AlSO5H in C2/c by r2SCAN → C11 228 GPa, C12 53.7 GPa, C13 80.1 GPa, C22 112 GPa, C23 28.9 GPa, C33 216 GPa
VHBrCl6 in P1 by r2SCAN+rVV10 → formation energy from the elements -0.94 eV per atom
BaCo(PO4)F in P212121 by r2SCAN+U → hull distance 0.0 meV/atom, mass per unit volume 4.87 g cm⁻³
Ag2NbVS4 in P-6m2 by r2SCAN → number of electrons in occupied 3p states per S atom 4.6, occupied S 3p band center relative to the Fermi level -4.30 eV